Task: estimate the r²SCAN result for Nb2AuC in P63/mmc.
Answer: Nb–C nearest-neighbor distance 2.18 Å and Nb–Au nearest-neighbor distance 2.91 Å

Task: estimate the r2SCAN+U result for Be3 Ge3 Mn4 O12 S1 in #218.
Answer: Be–O nearest-neighbor distance 1.64 Å, Ge–O nearest-neighbor distance 1.75 Å, Mn–O nearest-neighbor distance 2.06 Å and Mn–S nearest-neighbor distance 2.45 Å

Task: estimate the r²SCAN result for Bi1 Na2 O6 Pu1 in #146.
Answer: Pu–O nearest-neighbor distance 2.00 Å, Bi–O nearest-neighbor distance 2.28 Å and Na–O nearest-neighbor distance 2.33 Å

Q: What does r2SCAN+rVV10 give for Ba3 Se1 in #166?
A: The Ba–Se nearest-neighbor distance is 3.27 Å and the distance between nearest barium atoms is 4.57 Å.

Task: estimate the r2SCAN+rVV10 result for Ba3AgAs4 in Immm.
Answer: distance between nearest arsenic atoms 2.45 Å, Ag–As nearest-neighbor distance 2.69 Å and Ba–As nearest-neighbor distance 3.29 Å

Q: What does r2SCAN+U give for CuTi3Sn2(PO4)6 in P1?
A: The P–O nearest-neighbor distance is 1.50 Å, the Ti–O nearest-neighbor distance is 1.84 Å, the Cu–O nearest-neighbor distance is 1.91 Å and the Sn–O nearest-neighbor distance is 2.14 Å.

Q: What does r2SCAN+U give for K3 Nb2 O9 U1 in #164?
A: The Nb–O nearest-neighbor distance is 1.99 Å, the U–O nearest-neighbor distance is 2.15 Å and the K–O nearest-neighbor distance is 2.88 Å.

Task: estimate the r²SCAN result for Au2 Ga2 La1 in #139.
Answer: Au–Ga nearest-neighbor distance 2.58 Å and La–Au nearest-neighbor distance 3.41 Å

Q: What does r²SCAN give for Al1 Ge1 Zr4 in #97?
A: The Al–Ge nearest-neighbor distance is 2.70 Å and the Zr–Al nearest-neighbor distance is 2.89 Å.

Q: What does r²SCAN give for Ca2 Cu1 Zn1 in #38?
A: The Cu–Zn nearest-neighbor distance is 2.48 Å, the Ca–Cu nearest-neighbor distance is 3.06 Å and the Ca–Zn nearest-neighbor distance is 3.07 Å.

Q: What does r²SCAN give for Ca2 N3 W1 in #2?
A: The W–N nearest-neighbor distance is 1.82 Å and the Ca–N nearest-neighbor distance is 2.35 Å.

Task: estimate the r2SCAN+rVV10 result for Ce3 Na5 Se8 in #166.
Answer: Ce–Se nearest-neighbor distance 2.87 Å and Na–Se nearest-neighbor distance 2.97 Å